We ran r2SCAN on ordered W<sub>0.5</sub>Mo<sub>0.5</sub>Te<sub>2</sub> (R3m) (remark: doubtful: it includes the strain energy of another functional's geometry) and found that its formation energy is -0.19 eV/atom.
When Na<sub>2</sub>TlNbO<sub>4</sub> (sodium thallium niobium oxide) (I-42m) is calculated with PBEsol, the formation energy is -1.98 eV/atom.
When Cs2NaP (P63/mmc) is calculated with AM05, the formation energy is -0.35 eV/atom.
When intermetallic Ta<sub>2</sub>Cr<sub>3</sub>Mn (R-3m) is calculated with PBEsol, the formation energy is -0.15 eV/atom.
We ran PBEsol on intermetallic Hf<sub>2</sub>ZrTa<sub>3</sub>Mn<sub>6</sub> (Cmmm) (remark: doubtful: it relaxed to a cell whose proportions differ from the given one's by over 8%) and found that its formation energy is -0.20 eV/atom.
When HfTiSi (hafnium titanium silicide) (I4/mmm) is calculated with r2SCAN, the formation energy is -0.76 eV/atom.
We ran HSE06+D3(BJ) on HSbS<sub>2</sub> (C2/m) and found that its formation energy is -0.30 eV/atom.
We ran OFR2 on Mn<sub>2</sub>AlGe (manganese aluminum germanide) (I4mm) and found that its formation energy is -0.16 eV/atom.